Q: What does PBE give for La3Ti2AlO9 in P-3m1?
A: The density of states within about 0.4 eV of the Fermi energy is 0.389 states/eV per atom, the spin polarization near the Fermi level is 12.66 % and the highest spin moment of any atom is 0.328 μ_B.

Task: estimate the r2SCAN result for TiWAl4 in Amm2.
Answer: density of states within about 0.4 eV of the Fermi energy 0.535 states/eV per atom

Task: estimate the revPBE+D3(BJ) result for CaCd3Si in #129.
Answer: density of states within about 0.4 eV of the Fermi energy 0.371 states/eV per atom

Task: estimate the LDA (VWN) result for Fe2P-type Co2P.
Answer: density of states within about 0.4 eV of the Fermi energy 1.048 states/eV per atom, spin polarization near the Fermi level -49.58 % and highest spin moment of any atom 0.725 μ_B

Q: What does PBE give for Sr2HfRuO6 in I4/m?
A: The density of states within about 0.4 eV of the Fermi energy is 0.293 states/eV per atom, the spin polarization near the Fermi level is -71.36 % and the highest spin moment of any atom is 1.331 μ_B.

Task: estimate the PBEsol result for a neutral vacancy on the Ge sublattice (site 2 of 2) in CGe2Si3 in #156 (24 atoms/cell).
Answer: density of states within about 0.4 eV of the Fermi energy 0.253 states/eV per atom

Q: What does r2SCAN give for the neutral N interstitial in AgTi2 in #139 (biaxially strained by +2% in the (001) plane, cell of 27 atoms)?
A: The density of states within about 0.4 eV of the Fermi energy is 0.611 states/eV per atom.

Q: What does PBE give for As incorporated on the Si sublattice in GeRu2Si in #123 (As doping level: 25%)?
A: The density of states within about 0.4 eV of the Fermi energy is 0.275 states/eV per atom.

Q: What does r2SCAN+SOC give for a neutral Ti interstitial in WTiC2 in P-6m2 (32-atom cell)?
A: The density of states within about 0.4 eV of the Fermi energy is 0.355 states/eV per atom.

Q: What does PBE give for vanadium incorporated on the Cr sublattice in CrMnSb2 in #164 (V doping level: 25%)?
A: The density of states within about 0.4 eV of the Fermi energy is 0.668 states/eV per atom, the spin polarization near the Fermi level is 16.40 %, the total spin magnetic moment of the cell is 22.65 μ_B and the highest spin moment of any atom is 3.214 μ_B.

Q: What does PBE give for MoN4Nb2Ti in #164?
A: The density of states within about 0.4 eV of the Fermi energy is 0.494 states/eV per atom.

Task: estimate the rSCAN result for a neutral vacancy on the Co sublattice in Co3NiSi8 in #221 (24 atoms/cell).
Answer: density of states within about 0.4 eV of the Fermi energy 0.259 states/eV per atom